{"formula": "Cu4 O4 Sn1", "sg": "Immm", "xc": "PET-MAD, harmonic, on a structure that the potential relaxed and DFT didn't", "MLIP-predicted lowest ω_opt(Γ) (< 0 if imaginary) [cm⁻¹]": 93, "MLIP highest zone-center phonon frequency without the non-analytical correction [cm⁻¹]": 689, "lowest phonon frequency at cell-doubling wavevectors from a machine-learning potential (negative if imaginary) [cm⁻¹]": 22, "largest imaginary phonon frequency from a machine-learning potential (given as negative, 0 if none) [cm⁻¹]": 0, "highest phonon frequency from a machine-learned interatomic potential [cm⁻¹]": 702, "mean phonon frequency ⟨ω⟩ (MLIP) [cm⁻¹]": 300}
{"formula": "Ni1 O5 Sr1 Y2", "sg": "Pnma", "xc": "PET-OMat, harmonic, on a structure that the potential relaxed and DFT didn't", "MLIP-predicted lowest ω_opt(Γ) (< 0 if imaginary) [cm⁻¹]": 67, "MLIP highest zone-center phonon frequency without the non-analytical correction [cm⁻¹]": 609, "lowest phonon frequency at cell-doubling wavevectors from a machine-learning potential (negative if imaginary) [cm⁻¹]": 42, "largest imaginary phonon frequency from a machine-learning potential (given as negative, 0 if none) [cm⁻¹]": 0, "highest phonon frequency from a machine-learned interatomic potential [cm⁻¹]": 615, "mean phonon frequency ⟨ω⟩ (MLIP) [cm⁻¹]": 282}
{"formula": "Al3 C2 Zr5", "sg": "Immm", "xc": "PET-MAD, harmonic, on a structure that the potential relaxed and DFT didn't", "MLIP-predicted lowest ω_opt(Γ) (< 0 if imaginary) [cm⁻¹]": 78, "MLIP highest zone-center phonon frequency without the non-analytical correction [cm⁻¹]": 528, "lowest phonon frequency at cell-doubling wavevectors from a machine-learning potential (negative if imaginary) [cm⁻¹]": -118, "largest imaginary phonon frequency from a machine-learning potential (given as negative, 0 if none) [cm⁻¹]": -118, "highest phonon frequency from a machine-learned interatomic potential [cm⁻¹]": 576}
{"formula": "TaGa2Ge2", "sg": "Pmma", "xc": "a learned potential, harmonic, on a structure that the potential relaxed and DFT didn't", "MLIP-predicted lowest ω_opt(Γ) (< 0 if imaginary) [cm⁻¹]": 10, "MLIP highest zone-center phonon frequency without the non-analytical correction [cm⁻¹]": 331, "lowest phonon frequency at cell-doubling wavevectors from a machine-learning potential (negative if imaginary) [cm⁻¹]": 4, "largest imaginary phonon frequency from a machine-learning potential (given as negative, 0 if none) [cm⁻¹]": 0, "highest phonon frequency from a machine-learned interatomic potential [cm⁻¹]": 331, "mean phonon frequency ⟨ω⟩ (MLIP) [cm⁻¹]": 167}